We ran r²SCAN on a (110)-oriented tetragonal Sc₄Pd₃Cu surface (P4/mmm) and found that its specific surface energy is 1.3 J m-2.
When a (11-26)-oriented rhombohedral Mn₃CrSe₆ surface (R-3) is calculated with r²SCAN, the specific surface energy is 0.4 J m-2.
When a (20-21)-oriented hexagonal CaCu₅ surface (P6/mmm) is calculated with r²SCAN, the specific surface energy is 1.3 J m-2.
We ran r²SCAN on a (112)-oriented tetragonal Ta₅W₄ surface (I4/mmm) and found that its specific surface energy is 3.1 J m-2.
We ran r²SCAN on a (10-10)-oriented hexagonal NbSn surface (P6₃/mmc) and found that its specific surface energy is 1.3 J m-2.
We ran r2SCAN+rVV10 on the (101) surface of K2CuCl5 (I4mm) (remark: may be polar) and found that its specific surface energy is 0.2 J m-2.
When a (10-10)-oriented hexagonal Zr₂CAs surface (P6₃/mmc) is calculated with PBEsol, the specific surface energy is 1.6 J m-2.
We ran r²SCAN on the (01-14) surface of Hf4CN (P-3m1) and found that its specific surface energy is 2.0 J m-2.